| Crystal | Space group | System | Method | Remark | Result |
|---|---|---|---|---|---|
| tetragonal Ag6Cu | I4/mmm, no. 139 | neutral nitrogen interstitial, supercell size: 35 atoms | r2SCAN | - | largest shift of a host atom 0.380 Å |
| InGaSe2 | Pmma | Cd substituting for In, 1 in 8 | PBEsol+D3(BJ) | doubtful: the moment doesn't fit the electron count, so bands are partly filled on this k-mesh | net spin moment of the cell 0.555 μB; largest spin moment on one atom 0.025 μB |
| MgPdAuZn | - | (110) surface slab, slab thickness of about 13 Å | BEEF-vdW | - | work function 4.48 eV |
| Ga2Si2O7 | C2/m | (110) surface, 9.7 Å film | HISS | - | electron affinity 3.77 eV |
| tetragonal YCuOSe (100) surface | P4/nmm, no. 129 | 3.8 Å slab | HISS | - | ionization potential 5.02 eV |
| rhombohedral La6IrO12 | R-3, no. 148 | neutral oxygen monovacancy (next to 4 La), 38-atom supercell, referenced to the pure elements | r²SCAN+D3(BJ)-ATM | - | formation energy 2.75 eV |
| monoclinic strontium orthogermanate (Sr2GeO4) | P2_1/c, no. 14 | indium on the germanium site, on 1 of 4 sublattice sites | TASK | - | net spin moment of the cell 1 μB; largest spin moment on one atom 0.526 μB |
| orthorhombic AuBiOS | Cmme, no. 67 | neutral bismuth-on-sulfur antisite defect, supercell size: 32 atoms | WC | - | density of states within about 0.4 eV of the Fermi level 0.159 states/eV per atom |